Calculated properties

DFT-r2SCAN gives orthorhombic YCoAl(301) surface (Imma) a work function φ of 3.06 eV.

DFT-r2SCAN predicts that tetragonal LaThCN(001) surface (P4/nmm) has a work function φ of 1.66 eV.

DFT-r2SCAN predicts that rhombohedral Ti$_{3}$Mo$_{2}$Tc$_{2}$(01-12) surface (R-3m) has a work function φ of 3.43 eV.

r2SCAN+rVV10 gives orthorhombic Hf$_{2}$GaGe$_{2}$Te(010) surface (Cmcm) a work function φ of 4.91 eV.

DFT-r2SCAN gives orthorhombic NiRu(012) surface (Pmmn) a work function φ of 4.99 eV.

DFT-r2SCAN predicts that orthorhombic CsPt$_{4}$Ge$_{3}$(010) surface (Cmcm) has a work function φ of 1.61 eV.

r2SCAN+rVV10 predicts that trigonal Cu$_{5}$Sn$_{4}$Sb$_{2}$(0001) surface (P-3m1) has a work function φ of 4.76 eV.

DFT-r2SCAN gives tetragonal Ba$_{2}$Ru$_{2}$Cu$_{4}$As$_{5}$(107) surface (I4/mmm) a work function φ of 4.05 eV.

r2SCAN+rVV10 gives rhombohedral Pd$_{3}$Pb$_{3}$Bi$_{4}$(0001) surface (R-3) a work function φ of 4.20 eV.

DFT-r2SCAN gives orthorhombic SrRuSn$_{2}$(112) surface (Cmcm) a work function φ of 3.56 eV.

DFT-PBEsol predicts that trigonal NiPt$_{3}$Sn$_{4}$(10-10) surface (P-3m1) (without spin polarization) has a work function φ of 4.42 eV.

DFT-r2SCAN predicts that orthorhombic CuAu(011) surface (Pmma) has a work function φ of 4.90 eV.